Calculated properties

Cd5ZnSe5Te in #25, Cd-site In (site 5 of 5), 1 in every 10 substituted; DFT-LDA (remark: doubtful); net spin moment of the cell 0.131 μB; largest spin moment on one atom 0.036 μB
Na2LiCoH6 in #164; PBEsol+DMFT; largest lasting moment of a d shell in the paramagnet 0.069 μB; largest instantaneous moment of a d shell 1.171 μB
Cd2SnGeP2As2 in #5; revPBE0; calculated band gap 1.55 eV
BaAuSb in #194, neutral Au antisite on the Sb site, simulation box of 24 atoms; r2SCAN meta-GGA; calculated gap between filled and empty levels 0.000 eV